Calculated properties

[DFT (r2SCAN)] Cr2VS4 (Cm), T/K = 600: intragrain lattice thermal conductivity along a for a grain size of 100 nm = 3.2 W/m-K, intragrain lattice thermal conductivity along b for a grain size of 100 nm = 4.5 W/m-K, phonon thermal conductivity in the c direction inside one 100 nm grain = 3.4 W/m-K
[DFT (r2SCAN)] Bi2PdO4 (P4/ncc), T/K = 300: intragrain lattice thermal conductivity along a for a grain size of 100 nm = 3.0 W/m-K, intragrain lattice thermal conductivity along b for a grain size of 100 nm = 3.0 W/m-K, phonon thermal conductivity in the c direction inside one 100 nm grain = 3.7 W/m-K
[DFT (r2SCAN)] Ca5Ta4O15 (P-3c1), T/K = 600: intragrain lattice thermal conductivity along a for a grain size of 100 nm = 2.1 W/m-K, intragrain lattice thermal conductivity along b for a grain size of 100 nm = 2.1 W/m-K, phonon thermal conductivity in the c direction inside one 100 nm grain = 1.7 W/m-K
[DFT (r2SCAN)] Ba6Mg7H26 (Immm), T/K = 300: intragrain lattice thermal conductivity along a for a grain size of 100 nm = 3.8 W/m-K, intragrain lattice thermal conductivity along b for a grain size of 100 nm = 2.0 W/m-K, phonon thermal conductivity in the c direction inside one 100 nm grain = 1.6 W/m-K
[DFT (r2SCAN)] BaSr3Sn2 (Pmc21), at 300 K: intragrain lattice thermal conductivity along a for a grain size of 100 nm = 0.70 W/m-K, intragrain lattice thermal conductivity along b for a grain size of 100 nm = 0.69 W/m-K, phonon thermal conductivity in the c direction inside one 100 nm grain = 0.68 W/m-K
[DFT (r2SCAN)] Li4PbO4 (Cmcm), T/K = 300: intragrain lattice thermal conductivity along a for a grain size of 100 nm = 4.2 W/m-K, intragrain lattice thermal conductivity along b for a grain size of 100 nm = 3.5 W/m-K, phonon thermal conductivity in the c direction inside one 100 nm grain = 5.5 W/m-K
[DFT (r2SCAN)] ZnRu2O6 (P321), T/K = 300: intragrain lattice thermal conductivity along a for a grain size of 100 nm = 5.2 W/m-K, intragrain lattice thermal conductivity along b for a grain size of 100 nm = 5.2 W/m-K, phonon thermal conductivity in the c direction inside one 100 nm grain = 6.9 W/m-K
[DFT (r2SCAN)] K3Cr11S18 (C2/m), at 300 K: intragrain lattice thermal conductivity along a for a grain size of 100 nm = 1.8 W/m-K, intragrain lattice thermal conductivity along b for a grain size of 100 nm = 7.2 W/m-K, phonon thermal conductivity in the c direction inside one 100 nm grain = 1.5 W/m-K
[DFT (r2SCAN)] La3BeScS7 (P63), at 300 K: intragrain lattice thermal conductivity along a for a grain size of 100 nm = 1.2 W/m-K, intragrain lattice thermal conductivity along b for a grain size of 100 nm = 1.2 W/m-K, phonon thermal conductivity in the c direction inside one 100 nm grain = 2.3 W/m-K
[r2SCAN+rVV10] Au3F8 (P21/c), T/K = 300: intragrain lattice thermal conductivity along a for a grain size of 100 nm = 0.86 W/m-K, intragrain lattice thermal conductivity along b for a grain size of 100 nm = 1.8 W/m-K, phonon thermal conductivity in the c direction inside one 100 nm grain = 1.2 W/m-K
[r2SCAN+rVV10] Rb2ZrAs2S6 (P-3), at 300 K: intragrain lattice thermal conductivity along a for a grain size of 100 nm = 1.1 W/m-K, intragrain lattice thermal conductivity along b for a grain size of 100 nm = 1.1 W/m-K, phonon thermal conductivity in the c direction inside one 100 nm grain = 0.59 W/m-K
[r2SCAN+U] hexagonal perovskite Ba3Cr2WO9, T/K = 300: intragrain lattice thermal conductivity along a for a grain size of 100 nm = 3.9 W/m-K, intragrain lattice thermal conductivity along b for a grain size of 100 nm = 3.9 W/m-K, phonon thermal conductivity in the c direction inside one 100 nm grain = 4.2 W/m-K